- Na2OsCl6 in R-3: r2SCAN+rVV10 enthalpy of formation -1.3 eV/atom; vs observed: Na2OsCl6 (phase not stated): formation enthalpy -1237.6 kJ/mol, or -1.4252 eV/atom